Simulation summary

compound; system; method; remark; result
third transition state in the aqueous cleavage of the Ge-Ge bond of GeH(OH)2-GeH3 (a cluster model of germanium) by HF; "3 further explicit waters, etchant at 1 mol/L, associative path; at this point: H transfer"; B3LYP-D4/C-PCM; -; "Ge-Ge distance (bond to the leaving group) 4.235 Å; magnitude of the imaginary frequency 905 cm-1"
wurtzite GaN containing 4.17 at.% dysprosium relative to total cations; zero pressure, one Ga46Dy2N48 SQS, single-domain state; LDA; the same calculation in r2SCAN+rVV10 missed its lab check; "piezoelectric constant d33 3.5 pm/V; piezoelectric constant d31 -1.8 pm/V; piezoelectric constant d15 -3.7 pm/V; piezoelectric constant d33,f of a clamped film (along c) 2.44 pm/V"
Si; Cu_Si, most favourable atomic arrangement for each defect charge; HSE06; the spin is unsure; "change in formation energy at a hydrostatic volume change of -1.5% (charge -1, Fermi level at the valence band top) -39 meV; change in formation energy at a hydrostatic volume change of +1.5% (charge -1, Fermi level at the valence band top) 33 meV; change in formation energy at -2% biaxial strain in the (001) plane in the most favourable orientation (charge -1, Fermi level at the valence band top) -344 meV; change in formation energy at +2% biaxial strain in the (001) plane in the most favourable orientation (charge -1, Fermi level at the valence band top) -408 meV; change in formation energy at -1% strain under uniaxial stress along [110] in the most favourable orientation (charge -1, Fermi level at the valence band top) -150 meV; change in formation energy at +1% strain under uniaxial stress along [110] in the most favourable orientation (charge -1, Fermi level at the valence band top) -96 meV"
gas-phase reaction InH3(NHMe2) → InH3 + HNMe2; -; a collision-limit estimate on PBE0-D3(BJ); not checked against measurements; "log10 of an upper bound on the high-pressure rate constant in s⁻¹ (200 °C) 7.5; log10 of an upper bound on the high-pressure rate constant in s⁻¹ (300 °C) 9.1; log10 of an upper bound on the high-pressure rate constant in s⁻¹ (400 °C) 10.2"